## Cu27Se16 (Pmm2), (101) surface
r2SCAN results
remark: perhaps lowered by a distortion
surface energy per unit area: 0.4 J m⁻²

## SrAl2C2 (P-3m1), (01-11) surface
r2SCAN results
surface energy per unit area: 1.0 J m⁻²

## Ta5N6(11-23) surface (P6_3/mcm)
r2SCAN results
surface energy per unit area: 2.2 J m⁻²

## Sn3GeO8 (P21/c), (111) surface
r2SCAN results
surface energy per unit area: 1.2 J m⁻²

## C49 TiSi2(010) surface (Cmcm)
r2SCAN results
surface energy per unit area: 1.8 J m⁻²

## LiLu2BiO6 (P21/c), (11-2) surface
r2SCAN results
surface energy per unit area: 1.1 J m⁻²

## Ga2Nb5N4(10-10) surface (P-6m2)
r2SCAN results
surface energy per unit area: 1.9 J m⁻²

## Sm2SiO4(SeO4) (P-1), (010) facet
r²SCAN+rVV10 results
surface energy per unit area: 0.7 J m⁻²